DFT results

bare Ge(100) slab with p(2×2) dimer buckling, Cl atom (in Cl5Si2; bonded to Si; Cl-Si 2.07 Å; one of 4 alike) of reacted Si2Cl6 (split into Cl5Si2 (on Ge) and Cl (on Ge)), at a coverage of 0.78/nm²
functional: PBEsol ΔSCF on r²SCAN+rVV10 geometries
remark: not checked against measurements; other products may be lower
core-level Cl 2p3/2 binding-energy shift (relative to Cl bonded to Si in gaseous Si2Cl6): -2.04 eV

hydroxylated α-Al2O3(0001) (15.3 bridging OH/nm²), Cl atom (bonded to W; accepting 2 H bonds from O; one of 3 alike) of intact adsorbed WOCl4, at a coverage of 0.73/nm²
functional: r²SCAN ΔSCF on r²SCAN+rVV10 geometries
remark: not checked against measurements; a bond of the surface opens; less sure, as electrons probably drifted into a level that the hole pulls down
core-level Cl 2p3/2 binding-energy shift (relative to Cl bonded to W in gaseous WOCl4): -2.61 eV
final-state (screening) part of the Cl 2p3/2 shift (relative to Cl bonded to W in gaseous WOCl4): -0.90 eV

clean monoclinic HfO2(001) surface, Cl atom (in Cl4Si2; bonded to Si; one of 4 alike) of reacted Si2Cl6 (split into Cl4Si2 (on O) and 2 × Cl (on Hf)), at a coverage of 0.95/nm²
functional: HSE06 ΔSCF on r²SCAN+rVV10 geometries
remark: not checked against measurements; the surface is metastable, as it has a lower form; other products may be lower
core-level Cl 2p3/2 binding-energy shift (relative to Cl bonded to Si in gaseous Si2Cl6): -1.89 eV

β-Si3N4(0001) slab with 6.0 F and 6.0 NH per nm² on its surface, Cl atom (bonded to Ta; Cl-Ta 2.24 Å) of intact adsorbed TaCl5, at a coverage of 0.67/nm²
functional: HSE06 ΔSCF on r²SCAN+rVV10 geometries
remark: not checked against measurements
core-level Cl 2p3/2 binding-energy shift (relative to Cl bonded to Ta in gaseous TaCl5, a mean over 5 such atoms): -0.39 eV

bare Ir(111), Cl atom (in Cl3W; bonded to W, and to Ir of the surface; one of 2 alike) of the adsorbed product of the step WCl4* → WCl3* + Cl* (earlier: WCl5 dissociates at its bond to Cl), coverage 0.98 per nm²
functional: RPBE ΔSCF on r²SCAN+rVV10 geometries
remark: not checked against measurements; the product may have lower forms
core-level Cl 2p3/2 binding-energy shift (relative to Cl bonded to H in gaseous HCl, after adding the adsorbate-free surface's work function): -3.23 eV

bare anatase TiO2(101), Cl atom (bonded to H, and to Ti of the surface; donating an H bond to O) of intact adsorbed HCl, coverage 0.86 per nm²
functional: PBEsol ΔSCF on r²SCAN+rVV10 geometries
remark: not checked against measurements
core-level Cl 2p3/2 binding-energy shift (relative to Cl bonded to H in gaseous HCl): -1.87 eV